Calculated properties

## Na₂KInF₆ (space group Fm-3m, cubic)
r²SCAN results
calculated electronic band gap: 5.3 eV

## Cr₂VAs₂I₂ (space group C2/m, monoclinic), -2% biaxial strain in the (001) plane
PBEsol results
remark: doubtful: the run may have ended in a false, metastable or unconverged electronic or spin state
magnetic moment: 1.0 μ_B/atom

## Sn₂SSe (space group Amm2, orthorhombic)
LDA results
mean atomic volume: 24 Å³ per atom

## PbSnO₂, 2D sheet, +2% biaxial strain in its plane
PBE0@PBE results
calculated direct band gap: 3.936 eV

## Li₂VFeS₄ (space group C2/m, monoclinic)
SevenNet-0 (machine-learned potential) results
remark: without LO-TO splitting
maximum zone-center phonon frequency (no LO-TO splitting): 296 cm^-1

## SiGe3 (space group P-6m2)
SCAN results
mean atomic volume: 22 Å³ per atom

## Hf₅CN₄ (space group R-3m, rhombohedral), -0.75% biaxial strain in the (0001) plane
SevenNet-0 (machine-learned potential) results
mean atomic volume: 12 Å³ per atom

## NaY₂FeO₆ (space group R-3, rhombohedral)
mBJ results
electron effective mass m*: 2.79 m0

## Re₂MoO₉ (space group P-3m1, trigonal)
MACE-MPA-0 (machine-learned potential) results
mean atomic volume: 14 Å³ per atom

## HfVN2 (space group P4/mmm), spins ferromagnetic
PBE results
density of electronic states g(E) within roughly 0.4 eV on either side of the Fermi level: 0.661 states/eV per atom
spin polarisation near the Fermi level: 37.77 %
maximum atom-resolved spin moment: 0.995 Bohr magnetons

## Cd3MgS4 (space group Cmmm)
PBEsol results
mass density: 5.285 g/cc
average nearest-neighbor distance: 2.660 Å
a-axis lattice constant: 7.577 Å
b: 10.72 Å
length of lattice vector c: 3.790 Å
average Mg-site bond length (2 nearest neighbors): 2.639 Å

## LiGaGe (space group P6₃mc, hexagonal), +2% biaxial strain in the (0001) plane
PBE+D3(BJ) results
calculated electronic band gap: 0.0 eV